GGA-PBEsol gives the (101) surface plane of LaMn2Si2 (I4/mmm, tetragonal) (3.7 Å slab) a workfunction of 4.72 eV.

GGA-PBE gives CdMgHg2STe3 (Pm, monoclinic) a ΔE_f of -0.42 eV/atom.